DFT results

With CCSD(T)//ωB97X-D3(BJ), we obtain for the electron-induced loss of a singly charged fluorine cation from gas-phase SnF₂Br₂ leaving neutral SnFBr₂ and 2 free electrons (remark: not checked against measurements) an E_th (thermochemical, 0 K) of 21.99 eV. With r2SCAN+rVV10, we obtain for the reaction Hf-O + H2 → Hf-H + H-O of one molecule with one Hf-O bond in a-HfO₂ (at one 2.2 Å bond picked as typical, with the attacked Hf bonded to 8 O, and the leaving O to 3 Hf at angles of 103° and 144° to the bond, with the molecule beside it, before it reacts) (remark: a learned potential made the glass) a net Bader charge of the hafnium atom under attack of 2.68 e, a Bader effective charge of the departing O atom of -1.30 e, a q_Bader(attacking H of the molecule) of -0.08 e and a Bader effective charge of the H atom that undergoes transfer of 0.07 e. With B3LYP-D4/C-PCM, we obtain for the third saddle point along the reaction coordinate for Ge–O cleavage by HF₂⁻ in water (GeO₂ modeled as a GeF₃-OGe(OH)₃ cluster) (3 further explicit waters, etchant at 1 mol/L, associative path; at this point: Ge-O breaks and 3 H transfers) an interatomic distance r(Ge-O) for the bond to the departing group of 3.040 angstrom and an imaginary frequency magnitude of 58 cm^-1. Calculations on trisilylamine adsorbed on bare Si0.5Ge0.5(100), with buckled dimers (p(2×2)) (coverage 0.82 per nm², intact) with HSE06-D3//r2SCAN+rVV10 (remark: the same calculation in r2SCAN+rVV10 missed its lab check; one random arrangement of the alloy; at best metastable, as a reacted form is lower in r2SCAN+rVV10) yield an energy of adsorption, negative when adsorption is favorable of -1.40 eV. With PBEsol (partly with r2SCAN force constants) + T-matrix and Boltzmann transport, we obtain for a Pd substitutional on Al (Pd_{Al}) in aluminium nitride (neutral, 3 unpaired electrons, 1e20 defects/cm³) (remark: the same calculation in r2SCAN missed its lab check; leaves out scattering by the defect's spin or reorientation) a 300 K lattice thermal conductivity k_⊥c of 121 W/m-K and a lattice thermal conductivity along the c axis at 300 K of 123 W/m-K. With r2SCAN+rVV10, we obtain for isolated Ni atom on a suspended pristine GaS monolayer (remark: this method missed its lab check) a binding strength at the deepest site, measured from the isolated atom (positive if bound) of 3.86 eV, a saddle-point energy for permeation relative to the free atom of -2.08 eV, an energy relative to bulk Ni at its deepest site of 0.99 eV and an energy relative to bulk Ni at the transition state for passing through of 2.77 eV. With DFT (LDA), we obtain for polar orthorhombic (Pca21) HfO2 with Sc on 6.25% of the cation sites and Nb on 6.25% of the cation sites (stress-free, one quasi-random Hf28Sc2Nb2O64 cell, uniform polarization reversal with oxygen crossing the cation planes, through Pbcm) (remark: not checked against measurements) a switching barrier E_b of 155.3 meV per formula unit, an end-point energy difference of the switching path (final minus initial) at fixed dopant arrangement of 0.9 meV per formula unit and a P_s = ΔP/2 along the c axis of 67.2 μC/cm2. Calculations on Na adatom on free-standing 1H-MoSe₂ monolayer with a MoSe_3 vacancy cut from the upper face, one Mo removed with three of its Se neighbours with r2SCAN+rVV10 (remark: not checked against measurements) yield a top-to-bottom penetration barrier (E_b) from the as-landed adsorbed state of 1.21 eV and a permeation barrier through the sheet from the lower side, relative to the adsorption site where the atom lands of 1.16 eV. With ωB97M-V//ωB97X-D3(BJ), we obtain for gaseous SiClBr2 (name: dibromochlorosilyl radical) a Br 4p AO contribution to the ionized MO (vertical ionization) of 31 %, a Si 3p AO contribution to the ionized MO (vertical ionization) of 30 %, a Si 3s AO contribution to the ionized MO (vertical ionization) of 23 %, a Cl 3p AO contribution to the ionized MO (vertical ionization) of 12 %, a vacated-MO fraction outside the free atoms' occupied AO shells (vertical ionization) of 4 % and an rms radius of the orbital vacated by ionization without geometry relaxation of 2.0 angstrom. Calculations on the Ir2Si-terminated MnP-type IrSi(101) / 7 atomic planes of Ta-terminated rock-salt TaN(111) / Ir2Si-terminated MnP-type IrSi(101) junction (listed from the bottom up, matched at 4:12:4 surface cells, strained by up to 3.1%, each crystal's close-packed rows turned from the last one's by 13° then 13°, the two leads aligned) with DFT (r2SCAN) (remark: an idealized interface; a layer is distorted or partly rebuilt; a lower structure may exist) yield an interlayer separation d (lower IrSi/TaN) of 2.16 angstrom, a minimum Si–N separation across the lower IrSi/TaN interface of 3.46 angstrom, a minimum Si–Ta separation across the lower IrSi/TaN interface of 2.71 angstrom, a minimum Ir–N separation across the lower IrSi/TaN interface of 3.33 angstrom and a minimum Ir–Ta separation across the lower IrSi/TaN interface of 2.60 angstrom. With r2SCAN-D4//ωB97X-D3(BJ), we obtain for gaseous TiCpF (name: (cyclopentadienyl)fluorotitanium) (remark: not checked against measurements) an IE_v of 6.55 eV, an IE_ad of 6.42 eV and a vertical electron affinity EA_v of 0.52 eV. With r2SCAN+rVV10, we obtain for N/Ni(100) with 8.3 N atoms nm⁻² adsorbed on the originally clean surface (0.96 nm² cell) (remark: its electronic state is in doubt) a q_Ni from Bader analysis before modification, averaged over surface Ni that will bond to 2 added N of -0.01 e, an average Bader charge on surface Ni atoms with 2 added N, after surface modification of 0.46 e, a mean d(Ni–Ni) of intact back bonds, pre-modification, surface Ni receiving 2 added N of 2.428 angstrom and an average backbond length to Ni after the modification for surface Ni bound to 2 of the added N (intact backbonds only) of 2.487 angstrom. Calculations on a Bi substitutional on Si (Bi_{Si}) in alpha-trisilicon tetranitride (on the 6c site with 4 N neighbours at a mean 1.74 Å, with the pure elements as reservoirs) with hybrid DFT (HSE06) (remark: an unsure finite-size correction; not checked against measurements) yield a formation energy E_f of the defect with charge -5 for a Fermi level at the top of the valence band of 32.91 eV. With rev-vdW-DF2, we obtain for Ru(CH3CH(CH2)CH3)F4 adsorbed on Al-terminated RuAl(100) (remark: this method missed its lab check) a formation energy referenced to solid Ru and gas-phase CH₄, HF and H₂ of -2.18 eV. With rev-vdW-DF2, we obtain for the SiH₄/MoSi₂(112) adsorption system (tetragonal phase, Si-terminated, 16.9 Si/nm² preadsorbed) (1.24 nm² cell) (remark: the surface itself rearranges; the layer rearranges into a lower form than its reference; the layer has a lower arrangement that the search missed) a q_Bader(ads) of -0.03 e, a ΔΦ_ads of -0.04 eV and a largest harmonic frequency of the adsorbed species of 2176 cm^-1. Calculations on the etch step (*Si)3Si• + C2F6(g) → (*Si)3SiF + CF3(CF2)(g) (the dangling bond taking F from C2F6) on Si(111):F with one F per top Si (1.15 nm² cell) with RPBE//r2SCAN+rVV10 (remark: r2SCAN+rVV10 missed its lab check on barriers; semilocal DFT tends to lower or remove radicals' barriers) yield a barrier height measured from the adsorbed state of 0.81 eV, a transition-state energy relative to the separated reactants of 0.99 eV, a reverse reaction barrier with the products still adsorbed of 1.23 eV and an overall barrier including desorption (largest rise from any state to a later one) of 0.99 eV.